Computed values

| Crystal | Case | Method | Remark | Result |
|---|---|---|---|---|
| H-free amorphous silicon oxycarbide with 9 at.% C (Si₄₂C₁₀O₆₄ model) | reaction Si-O + CH3OH → Si-OCH3 + H-O of one molecule with one Si-O bond, at one 1.68 Å bond picked for a low product, with the attacked Si bonded to 3 O and 1 C, and the leaving O to 2 Si at an angle of 125° to the bond, in the product | r2SCAN+rVV10 | the glass is a bond-switching model | Si(attacked)–O(leaving) distance 3.52 Å; r(Si_attacked–O_molecule) 1.63 Å; interatomic distance between the reacting molecule's O and the migrating H 1.61 Å; distance d(O–H) between the leaving and transferred atoms 0.98 Å |
| amorphous Zn2SiO4 | reaction Si-O + NH3 → Si-NH2 + H-O of one molecule with one Si-O bond, at one 1.63 Å bond picked for a low transition state, with the attacked Si bonded to 4 O, and the leaving O to 1 Si and 2 Zn at angles of 112° and 141° to the bond, in the product | r2SCAN+rVV10 | a learned potential made the glass; other bonds change too; the attacked bond doesn't fully break | Si(attacked)–O(leaving) distance 1.68 Å; r(Si_attacked–N_molecule) 1.98 Å; interatomic distance between the reacting molecule's N and the migrating H 2.35 Å; distance d(O–H) between the leaving and transferred atoms 1.00 Å |